Computed values

| formula | symmetry | system | method | remark | result |
|---|---|---|---|---|---|
| trigonal Fe9 Pd2 Pt1 | P-3m1 | (0001)-oriented surface, 19.1 Å thin film | GGA-PBEsol | - | D(E) averaged from about 0.2 eV below to about 0.2 eV above EF 1.137 states/eV per atom; spin polarization around the Fermi energy -63.11 %; maximum local spin moment 2.836 μ_B |
| cubic Cr3 Ge1 | Pm-3n | cobalt replacing germanium, 1-in-8 replacement | r²SCAN | - | lattice parameter along the a axis 4.535 Å; mean dopant–neighbour distance over the 12 closest atoms 2.499 Å; ΔV/V (per-atom volumes) -0.756 % |
| trigonal C3 Mo2 Nb1 W3 | P3m1 | neutral tungsten monovacancy (site 3 of 3), 36-atom supercell, referenced to the pure elements | r2SCAN+SOC | doubtful: it includes the strain energy of another functional's geometry | energy of formation 2.13 eV |
| tetragonal ordered Ge0.5Si0.5O2 | P-42_1m | neutral germanium monovacancy, 24-atom supercell, referenced to the pure elements | MACE-MPA-0 (machine-learned potential) | - | energy of formation 10.45 eV |
| Ta2WMo3N4 | P4mm | O substituting for N (site 2 of 4), 1 in 16 | HSE | - | D(E) averaged from about 0.4 eV below to about 0.4 eV above EF 0.237 states/eV per atom |
| tetragonal ordered MgS0.2Te0.8 | I-4m2 | - | GGA-PBEsol | - | volume per atom 30.8 Å^3/atom |
| tetragonal ordered InAs0.25Sb0.75 | I-42m | neutral arsenic monovacancy, 32 atoms per supercell | DFT-LDA | - | calculated energy separation between the highest filled and lowest empty states 0.000 eV |
| orthorhombic As1 Bi1 F2 Sr2 Zn2 | Imma | - | HSE | - | formation energy per atom -1.90 eV/atom |
| monoclinic Pt1 S4 Se2 Sn2 | Cm | - | PBE0 | - | calculated VBM–CBM gap 2.59 eV |
| NbRhCoGa | F-43m | (110) surface, 6.4 Å film | r²SCAN | doubtful: it includes the strain energy of another functional's geometry | E_surf 2.18 J/m² |
| MgHfPt2Bi2 | I-42d | (110) surface, 4.6 Å film | HSE | - | calculated VBM–CBM gap 0.47 eV |
| cubic As1 Ni2 | Fm-3m | (1 1 1)-oriented surface, 9.3 Å thin film | SOGGA | - | calculated VBM–CBM gap 0.00 eV |
| trigonal Fe2 O9 Sr3 Zr1 | P-3m1 | - | r²SCAN | - | D(E) averaged from about 0.4 eV below to about 0.4 eV above EF 0.083 states/eV per atom; spin polarization around the Fermi energy 70.88 %; maximum local spin moment 3.360 μ_B |
| orthorhombic Cu1 Pd5 Sn2 | Pbam | neutral nitrogen interstitial, 32-atom supercell, referenced to the pure elements | DFT-LDA | doubtful: it includes the strain energy of another functional's geometry | energy of formation 2.00 eV |
| tetragonal Co1 Ni5 | P4/mmm | (1 1 0)-oriented surface, 3.5 Å thin film | HSE | - | calculated VBM–CBM gap 0.00 eV |
| orthorhombic B1 Pd2 | Pnnm | nickel replacing palladium, doped with 25% nickel | HSE | - | D(E) averaged from about 0.4 eV below to about 0.4 eV above EF 0.216 states/eV per atom |
| IrPt3Ni3 | R-3 | (10-11) surface, 11.0 Å film | HSE | doubtful: it includes the strain energy of another functional's geometry | E_surf 2.14 J/m² |
| orthorhombic Bi1 Ca2 Na3 O6 | Fddd | - | HSE | - | formation energy per atom -1.97 eV/atom |
| tetragonal dicobalt boride | I4/mcm | (1 0 0)-oriented surface, 9.8 Å thin film | r²SCAN | - | magnetic moment 0.91 μB per atom |
| monoclinic Au2 Ni1 Sn4 | C2/m | (0 0 1)-oriented surface, 5.8 Å thin film | r²SCAN | doubtful | D(E) averaged from about 0.2 eV below to about 0.2 eV above EF 0.490 states/eV per atom |
| monoclinic Ba1 O4 Pb3 | Pm | - | r2SCAN+D3(BJ) | - | volume per atom 19.3 Å^3/atom |
| monoclinic Au1 Cs1 Se1 Te2 | C2/c | (0 1 0)-oriented surface, 13.2 Å thin film | GGA-PBEsol | - | IP 4.05 eV |
| orthorhombic ordered Mn2Ga0.5Al0.5 | Cmmm | - | GGA-PBEsol | - | volume per atom 11.2 Å^3/atom |
| MgCdS2 | Pna21 | (010) surface, 12.2 Å film | HSE | - | E_surf 0.47 J/m² |